Simulation summary

H-terminated Si(111) (one H per surface Si atom), ordered monolayer of the alkyne C14H26 (Si-H* + R-C≡CH → Si-CH=CHR*, R = dodecyl), packing density 5.21 molecules/nm², 2 per supercell by optB88-vdW on rev-vdW-DF2 geometries (remark: not checked against measurements) -> energy of reaction per attached molecule starting from the unfunctionalised substrate and the gas (negative if downhill) -2.85 eV
bare α-Al2O3(0001), ordered monolayer of the sulfonic acid C10H5F17O3S (R-SO3H → RSO3* + H*, R = 1H,1H,2H,2H-perfluorodecyl, H* on a surface anion), 2.04 molecules per nm², 2 per cell by BEEF-vdW on rev-vdW-DF2 geometries (remark: not checked against measurements; a surface atom has sunk, which raises the work function, and another form may be as low) -> energy of reaction per attached molecule starting from the unfunctionalised substrate and the gas (negative if downhill) -3.46 eV